Computed values

Q: What does r2SCAN+rVV10 give for SnGaON in No. 29 (T/K = 300)?
A: The a-axis lattice thermal conductivity is 30 W m⁻¹ K⁻¹, the lattice contribution to the b-axis thermal conductivity is 3.9 W m⁻¹ K⁻¹ and the LTC along the c-axis is 38 W m⁻¹ K⁻¹.

Q: What does r2SCAN meta-GGA give for MoSI in F-43m?
A: The centroid of the Mo-projected phonon DOS is 229 1/cm, the centroid of the S-projected phonon DOS is 314 1/cm and the centroid of the I-projected phonon DOS is 107 1/cm.